formula	system	theory	remark	d(Nb–Si) for the 3 closest Si neighboring Nb or its starting site [angstrom]	k_stretch(Nb–Si) for the 3 nearest Si neighbouring Nb or its starting site [eV/Å²]	d(Nb–Si) for the 4th closest Si atom among the neighbours of Nb and of its initial site [angstrom]	radial force constant for the 4th shortest Nb–Si contact (counting Si atoms neighbouring Nb or its unrelaxed site) [eV/Å²]	interatomic distance between Nb and the 5th through 7th closest of the silicon atoms adjacent to it or to its unrelaxed position [angstrom]	stretching constant k(Nb–Si) for the 5th–7th nearest Si among atoms neighboring Nb or its starting site [eV/Å²]
silicon	substitutional Nb dopant (NbSi), q = +1, Nb displaced from the lattice site after relaxation	HSE06	from a small supercell, whose images affect the defect strongly	2.45	10.4	2.80	2.9	3.12	0.6